formula, space group, functional, result
MgIn9, P4/mmm, r²SCAN+rVV10, density 7.01 g/cm³; energy above competing phases 8 meV/atom; cohesive energy 2.59 eV/atom; states at Fermi level 0.41 per eV per atom
La4ZrN5, "I4, No. 79", r2SCAN, density 6.90 g/cm³; energy above competing phases 12 meV/atom; cohesive energy 6.14 eV/atom; states at Fermi level 0.21 per eV per atom
Sc5Hf5C2N8, "Cmmm, No. 65", r2SCAN, density 8.94 g/cm³; energy above competing phases 36 meV/atom; cohesive energy 7.19 eV/atom; states at Fermi level 0.15 per eV per atom
CaCdTeO5, C2, r2SCAN, density 5.73 g/cm³; energy above competing phases 23 meV/atom; cohesive energy 4.26 eV/atom
Sc2Pd3Ga, P-3m1, r2SCAN, density 7.99 g/cm³; energy above competing phases 24 meV/atom; cohesive energy 4.74 eV/atom; states at Fermi level 0.54 per eV per atom
MgInSbTe, "Pmn2_1, No. 31", r²SCAN+rVV10, density 4.71 g/cm³; cohesive energy 3.00 eV/atom
chalcopyrite MgSnP2, -, r²SCAN+rVV10, density 3.43 g/cm³; cohesive energy 3.50 eV/atom
TiVO4, "C2/m, No. 12", r²SCAN+U, density 4.42 g/cm³; energy above competing phases 24 meV/atom
Ga5Pu3O12, Ia-3d, r2SCAN, density 8.62 g/cm³; cohesive energy 5.53 eV/atom
NaLa2Lu3, P-3m1, PBEsol, density 7.42 g/cm³; energy above competing phases 75 meV/atom; states at Fermi level 1.16 per eV per atom
La5CSb3, "P6_3/mcm, No. 193", r2SCAN, density 6.66 g/cm³; energy above competing phases -15 meV/atom; cohesive energy 5.00 eV/atom; states at Fermi level 0.61 per eV per atom
Hf2Ge2SbTe, "P4/nmm, No. 129", r²SCAN+rVV10, density 9.98 g/cm³; cohesive energy 5.13 eV/atom; states at Fermi level 0.241 per eV per atom
Ti2Pt2AlSb, "I-42d, No. 122", r2SCAN, density 9.33 g/cm³; energy above competing phases -79 meV/atom; cohesive energy 5.48 eV/atom
Co2Ga2SnGe, "R3m, No. 160", PBEsol, density 7.93 g/cm³; energy above competing phases 119 meV/atom; states at Fermi level 0.67 per eV per atom
Cu2Cd3Ge2S8, "P-4, No. 81", r2SCAN, density 4.37 g/cm³; energy above competing phases 55 meV/atom; cohesive energy 3.33 eV/atom
CsSr7Cu4(AsO4)7(SO4), "Pm, No. 6", r²SCAN+U, density 4.17 g/cm³